{"formula": "Zr2TiPd4As4", "sg": "Pm", "xc": "r²SCAN", "Vzz at the Ti nucleus [×10²¹ V/m²]": 2.73, "(Vxx − Vyy)/Vzz at the Ti site": 0.84, "absolute value of the nuclear quadrupole coupling constant of titanium [MHz]": 16.3, "maximum titanium nuclear quadrupole resonance (NQR) frequency [MHz]": 3.23}
{"formula": "K2LiRh3F12", "sg": "R-3m", "xc": "r²SCAN", "Vzz at the K nucleus [×10²¹ V/m²]": 0.72, "(Vxx − Vyy)/Vzz at the K site": 0.00, "absolute value of the nuclear quadrupole coupling constant of potassium [MHz]": 1.05, "maximum potassium nuclear quadrupole resonance (NQR) frequency [MHz]": 0.526, "Vzz at the Li nucleus [×10²¹ V/m²]": 0.029, "(Vxx − Vyy)/Vzz at the Li site": 0.00}
{"formula": "RbAuBrCl2", "sg": "C2/m", "xc": "r2SCAN+rVV10", "Vzz at the Rb nucleus [×10²¹ V/m²]": 0.57, "(Vxx − Vyy)/Vzz at the Rb site": 0.10, "absolute value of the nuclear quadrupole coupling constant of rubidium [MHz]": 1.85, "maximum rubidium nuclear quadrupole resonance (NQR) frequency [MHz]": 0.926, "Vzz at the Br nucleus [×10²¹ V/m²]": 37.9, "(Vxx − Vyy)/Vzz at the Br site": 0.02}
{"formula": "tetragonal Ni2PtAu", "sg": "P4/mmm, tetragonal", "xc": "r²SCAN", "Vzz at the Ni nucleus [×10²¹ V/m²]": 1.88, "(Vxx − Vyy)/Vzz at the Ni site": 0.00, "absolute value of the nuclear quadrupole coupling constant of nickel [MHz]": 7.35, "maximum nickel nuclear quadrupole resonance (NQR) frequency [MHz]": 3.67}
{"formula": "monoclinic Ta3VMo", "sg": "C2/m, monoclinic", "xc": "r²SCAN", "Vzz at the V nucleus [×10²¹ V/m²]": 0.81, "(Vxx − Vyy)/Vzz at the V site": 0.43, "absolute value of the nuclear quadrupole coupling constant of vanadium [MHz]": 1.01, "maximum vanadium nuclear quadrupole resonance (NQR) frequency [MHz]": 0.213, "Vzz at the Mo nucleus [×10²¹ V/m²]": 0.52, "(Vxx − Vyy)/Vzz at the Mo site": 0.28}
{"formula": "CsCuMnBr6", "sg": "P1", "xc": "r2SCAN+U+rVV10", "Vzz at the Cs nucleus [×10²¹ V/m²]": 4.02, "(Vxx − Vyy)/Vzz at the Cs site": 0.50, "absolute value of the nuclear quadrupole coupling constant of cesium [MHz]": 0.333, "maximum cesium nuclear quadrupole resonance (NQR) frequency [MHz]": 0.070, "Vzz at the Cu nucleus [×10²¹ V/m²]": -11.3, "(Vxx − Vyy)/Vzz at the Cu site": 0.39}
{"formula": "rhombohedral Na4BaSb2", "sg": "R-3m, rhombohedral", "xc": "r2SCAN+rVV10", "Vzz at the Ba nucleus [×10²¹ V/m²]": 1.18, "(Vxx − Vyy)/Vzz at the Ba site": 0.00, "absolute value of the nuclear quadrupole coupling constant of barium [MHz]": 6.74, "maximum barium nuclear quadrupole resonance (NQR) frequency [MHz]": 3.37, "Vzz at the Sb nucleus [×10²¹ V/m²]": 2.54, "(Vxx − Vyy)/Vzz at the Sb site": 0.00}
{"formula": "Ti3WMo2B4", "sg": "Amm2", "xc": "r²SCAN", "Vzz at the W nucleus [×10²¹ V/m²]": -6.08, "(Vxx − Vyy)/Vzz at the W site": 0.60, "Vzz at the Mo nucleus [×10²¹ V/m²]": -3.54, "(Vxx − Vyy)/Vzz at the Mo site": 0.13, "absolute value of the nuclear quadrupole coupling constant of molybdenum [MHz]": 1.88, "maximum molybdenum nuclear quadrupole resonance (NQR) frequency [MHz]": 0.563}